{"formula": "BaIr₂", "sg": "P4₁32", "case": "neutral vacant Ir site, Ir-rich chemical potentials", "xc": "DFT (r2SCAN)", "E_f [eV]": 2.73}
{"formula": "Ba₂AuO₃", "sg": "Cmcm", "case": "neutral vacant O site, O-rich chemical potentials", "xc": "r2SCAN+rVV10", "E_f [eV]": 2.45}
{"formula": "Mg3In2Te4", "sg": "P-3m1", "case": "neutral Te vacancy, Te-rich", "xc": "r2SCAN+rVV10", "E_f [eV]": 2.98}
{"formula": "KBiTeS", "sg": "F4̄3m", "case": "neutral vacant Te site, Te-rich chemical potentials", "xc": "r2SCAN+rVV10", "E_f [eV]": 1.89}